- 1,2,4-triazole adsorbed on Si(100)-(2×1), with one H on each dimer atom, coverage 0.85 × 10¹⁴ cm⁻², molecular state: HSE06-D3//r2SCAN+rVV10 (remark: not checked against measurements) electronic adsorption energy ΔE$_{ads}$, exothermic negative -0.30 eV
- decomposition of surface-bound MoF$_6$ to surface-bound MoF$_5$ and F on Mo(110) already carrying 7.1 F adatoms per nm², lateral cell area: 1.12 nm²: harmonic transition-state theory on rev-vdW-DF2 (remark: this method missed its lab check on clean surfaces' barriers; the layer rearranges into a higher form than its reference, and a lower one may exist; it may split as it lands; no saddle, as the path falls straight to the products; further bonds break past the saddle) log₁₀(k_−1/s⁻¹), reverse step, per site with θ = 1 for each reacting adsorbate, T = 300 °C -1.8